Calculated properties

HSE03 gives half-Heusler TaRuSb a theoretical bandgap energy of 1.14 eV.

r²SCAN predicts that Ta4Rh3Au (I4/mmm) has a formation enthalpy of -0.38 eV atom⁻¹.